First-principles data

1. non-crystalline Ga-Zn oxide of metal composition Ga:Zn = 5:1, Ga atom (bonded to 5 O; 3.70 Å from the defect) at interstitial H (charge -1; as H on metal; nearest metals Ga at 1.5 Å, Zn at 2.0 Å, Ga at 3.0 Å, Ga at 3.3 Å and Ga at 3.3 Å): r2SCAN (remark: such values missed their lab check; a learned potential made the glass; usually not the lowest form at this charge; includes a lasting rearrangement of the glass; the sign means little, as η is near 1) C_Q(⁷¹Ga) 8.6 MHz, η (EFG) 0.99
2. amorphous In-Ga-Zn oxide (In:Ga:Zn = 1:2:1), Ga atom (bonded to 4 O at 1.83 to 1.88 Å), defect-free, quenched sample 5: r2SCAN (remark: such values missed their lab check; a learned potential made the glass) C_Q(⁷¹Ga) 17.4 MHz, η (EFG) 0.66
3. amorphous oxide with a metal composition of In:Ga:Zn = 2:3:1, Ga atom (bonded to 4 O; to 5 O without the defect; 3.54 Å from the defect) at interstitial H (charge -1; as a hydroxyl; nearest metals Ga at 2.4 Å, Ga at 2.5 Å, In at 2.6 Å, Ga at 2.7 Å and In at 2.9 Å): r2SCAN (remark: such values missed their lab check; a learned potential made the glass; it may ionize in a larger cell; metals trap two of the electrons, and in HSE06 such forms are almost never as stable as charge +1; the sign means little, as η is near 1) C_Q(⁷¹Ga) 17.8 MHz, η (EFG) 0.98
4. non-crystalline In-Ga oxide of metal composition In:Ga = 1:1, Ga atom (bonded to 5 O; 2.52 Å from the defect) at interstitial H (charge +1; as a hydroxyl; nearest metals In at 2.5 Å, Ga at 2.5 Å, Ga at 2.7 Å, Ga at 3.1 Å and Ga at 3.1 Å): r2SCAN (remark: such values missed their lab check; a learned potential made the glass; includes a lasting rearrangement of the glass) C_Q(⁷¹Ga) -13.3 MHz, η (EFG) 0.44
5. amorphous In-Ga-Zn oxide (In:Ga:Zn = 1:4:1), Ga atom (bonded to 4 O; 3.72 Å from the defect) at an O vacancy holding one H (charge -1; as H on metal; the missing O was bonded to 1 In, 2 Ga and 1 Zn; nearest metals Ga at 1.7 Å, Zn at 2.1 Å, In at 2.3 Å, Ga at 2.6 Å and Ga at 3.4 Å): HSE06 on r2SCAN geometries (remark: such values missed their lab check; a learned potential made the glass; metals trap two of the electrons, and in HSE06 such forms are almost never as stable as charge +1; includes a lasting rearrangement of the glass) C_Q(⁷¹Ga) -19.4 MHz
6. non-crystalline In-Ga oxide of metal composition In:Ga = 1:2, Ga atom (neighbours O at 1.81, 1.84, 1.86 and 1.90 Å; nearest metal In at 2.93 Å; 1.99 Å from the defect) at an O vacancy (charge +2; the missing O was bonded to 1 In and 2 Ga; nearest metals Ga at 1.7 Å, Ga at 2.0 Å, In at 2.5 Å, Ga at 3.0 Å and Ga at 3.0 Å): LAK on r2SCAN geometries (remark: such values missed their lab check; a learned potential made the glass) C_Q(⁷¹Ga) -14.2 MHz, η (EFG) 0.63
7. non-crystalline In-Ga oxide of metal composition In:Ga = 3:1, Ga atom (bonded to 6 O; to 5 O without the defect; 3.95 Å from the defect) at an O vacancy with one H 3.6 Å away (charge -1; as H on metal; the missing O was bonded to 3 In and 1 Ga; the metals nearest to the vacant site are Ga at 1.3 Å, In at 1.7 Å, In at 2.6 Å, In at 2.6 Å and In at 3.7 Å): HSE06 on r2SCAN geometries (remark: such values missed their lab check; a learned potential made the glass; metals trap two of the electrons, and in HSE06 such forms are almost never as stable as charge +1) C_Q(⁷¹Ga) -4.6 MHz
8. non-crystalline Ga-Zn oxide of metal composition Ga:Zn = 2:1, Ga atom (bonded to 4 O; 3.23 Å from the defect) at an O vacancy (charge 0; the missing O was bonded to 2 Ga and 1 Zn; nearest metals Zn at 1.6 Å, Ga at 1.7 Å, Ga at 2.4 Å, Ga at 3.1 Å and Ga at 3.2 Å): r2SCAN (remark: such values missed their lab check; a learned potential made the glass) C_Q(⁷¹Ga) 14.2 MHz, η (EFG) 0.80
9. amorphous oxide with a metal composition of In:Ga:Zn = 2:1:1, Ga atom (bonded to 5 O at 1.89 to 2.02 Å), defect-free, quenched sample 8: r2SCAN (remark: such values missed their lab check; a learned potential made the glass) C_Q(⁷¹Ga) 16.7 MHz, η (EFG) 0.87
10. non-crystalline Ga-Zn oxide of metal composition Ga:Zn = 1:2, Ga atom (bonded to 4 O; 3.70 Å from the defect) at an O vacancy with one H 2.4 Å away (charge -1; as H on metal; the missing O was bonded to 1 Ga and 3 Zn; the metals nearest to the vacant site are Zn at 1.6 Å, Ga at 1.8 Å, Zn at 2.0 Å, Zn at 2.5 Å and Zn at 3.5 Å): LAK on r2SCAN geometries (remark: such values missed their lab check; a learned potential made the glass; metals trap two of the electrons, and in HSE06 such forms are almost never as stable as charge +1) C_Q(⁷¹Ga) -20.2 MHz
11. amorphous In-Ga-Zn oxide (In:Ga:Zn = 1:3:2), Ga atom (bonded to 5 O; 2.34 Å from the defect) at interstitial H (charge +1; as a hydroxyl; nearest metals Ga at 2.3 Å, Ga at 2.4 Å, Zn at 2.5 Å, Zn at 2.9 Å and Ga at 3.1 Å): LAK on r2SCAN geometries (remark: such values missed their lab check; a learned potential made the glass; includes a lasting rearrangement of the glass) C_Q(⁷¹Ga) 12.0 MHz
12. amorphous phase of InGaZnO₄ (270 K/ps quench), Ga atom (bonded to 4 O; 3.77 Å from the defect) at interstitial H (charge +1; as a hydroxyl; nearest metals Zn at 2.6 Å, In at 2.6 Å, In at 2.7 Å, Zn at 2.9 Å and Ga at 3.2 Å): LAK on r2SCAN geometries (remark: such values missed their lab check; a learned potential made the glass; includes a lasting rearrangement of the glass) C_Q(⁷¹Ga) -12.8 MHz
13. amorphous In-Ga-Zn oxide (In:Ga:Zn = 1:3:6), Ga atom (bonded to 4 O; 1.60 Å from the defect) at an O vacancy (charge +2; the missing O was bonded to 2 Ga and 1 Zn; nearest metals Ga at 1.6 Å, Ga at 2.0 Å, Zn at 2.4 Å, Ga at 3.3 Å and Zn at 3.3 Å): HSE06 on r2SCAN geometries (remark: such values missed their lab check; a learned potential made the glass; includes a lasting rearrangement of the glass; the sign means little, as η is near 1) C_Q(⁷¹Ga) -14.4 MHz
14. amorphous Ga2O3, Ga atom (bonded to 6 O at 1.95 to 2.07 Å), defect-free, quenched sample 7: HSE06 on r2SCAN geometries (remark: such values missed their lab check; a learned potential made the glass) C_Q(⁷¹Ga) -6.5 MHz
15. non-crystalline Ga-Zn oxide of metal composition Ga:Zn = 1:1, Ga atom (bonded to 4 O; 3.55 Å from the defect) (the lower in coupling of 2 such) at interstitial H (charge +1; as a hydroxyl; nearest metals Zn at 2.4 Å, Ga at 2.4 Å, Zn at 2.4 Å, Ga at 2.6 Å and Zn at 3.0 Å): LAK on r2SCAN geometries (remark: such values missed their lab check; a learned potential made the glass) C_Q(⁷¹Ga) -8.9 MHz
16. amorphous In-Ga oxide (In:Ga = 2:1), Ga atom (bonded to 4 O at 1.85 to 1.96 Å), defect-free, quenched sample 8: HSE06 on r2SCAN geometries (remark: such values missed their lab check; a learned potential made the glass) C_Q(⁷¹Ga) 17.7 MHz
17. amorphous In-Ga-Zn oxide (In:Ga:Zn = 5:1:6), Ga atom (bonded to 3 O; to 4 O without the defect; 1.53 Å from the defect) at an O vacancy holding one H (charge -1; as H on metal; the missing O was bonded to 1 In, 1 Ga and 2 Zn; nearest metals Ga at 1.5 Å, Zn at 1.9 Å, In at 2.0 Å, Zn at 2.7 Å and Zn at 2.8 Å): HSE06 on r2SCAN geometries (remark: such values missed their lab check; a learned potential made the glass; it may ionize in a larger cell; metals trap two of the electrons, and in HSE06 such forms are almost never as stable as charge +1) C_Q(⁷¹Ga) 15.7 MHz
18. amorphous oxide with a metal composition of In:Ga:Zn = 5:1:3, Ga atom (bonded to 4 O at 1.81 to 1.85 Å), defect-free, quenched sample 5: r2SCAN (remark: such values missed their lab check; a learned potential made the glass) C_Q(⁷¹Ga) -9.8 MHz, η (EFG) 0.71
19. amorphous oxide with a metal composition of In:Ga:Zn = 2:1:3, Ga atom (bonded to 5 O at 1.90 to 2.00 Å), defect-free, quenched sample 3: HSE06 on r2SCAN geometries (remark: such values missed their lab check; a learned potential made the glass) C_Q(⁷¹Ga) 22.8 MHz
20. amorphous In-Ga oxide (In:Ga = 1:5), Ga atom (bonded to 4 O; 3.65 Å from the defect) at interstitial H (charge -1; as H on metal; nearest metals Ga at 1.6 Å, In at 2.3 Å, Ga at 3.0 Å, In at 3.1 Å and Ga at 3.2 Å): HSE06 on r2SCAN geometries (remark: such values missed their lab check; a learned potential made the glass; usually not the lowest form at this charge) C_Q(⁷¹Ga) -19.0 MHz
21. amorphous oxide with a metal composition of In:Ga:Zn = 3:2:1, Ga atom (neighbours O at 1.85, 1.88 and 1.89 Å; H at 1.64 Å; nearest metal Zn at 3.03 Å; 1.64 Å from the defect) at an O vacancy holding one H (charge +1; as H on metal; the missing O was bonded to 1 Ga and 3 Zn; nearest metals Ga at 1.8 Å, Zn at 2.1 Å, Zn at 2.4 Å, Zn at 2.5 Å and In at 3.2 Å): HSE06 on r2SCAN geometries (remark: such values missed their lab check; a learned potential made the glass) C_Q(⁷¹Ga) -16.4 MHz, η (EFG) 0.38
22. amorphous Ga-Zn oxide (Ga:Zn = 1:5), Ga atom (bonded to 4 O at 1.82 to 1.89 Å) (the higher in coupling of 2 such), defect-free, quenched sample 5: r2SCAN (remark: such values missed their lab check; a learned potential made the glass) C_Q(⁷¹Ga) -13.2 MHz, η (EFG) 0.67
23. amorphous oxide with a metal composition of In:Ga:Zn = 2:1:2, Ga atom (bonded to 4 O; 2.74 Å from the defect) at interstitial H (charge -1; as H on metal; nearest metals In at 1.8 Å, Zn at 1.9 Å, Ga at 2.7 Å, Zn at 2.8 Å and In at 3.6 Å): HSE06 on r2SCAN geometries (remark: such values missed their lab check; a learned potential made the glass; usually not the lowest form at this charge; includes a lasting rearrangement of the glass) C_Q(⁷¹Ga) 23.8 MHz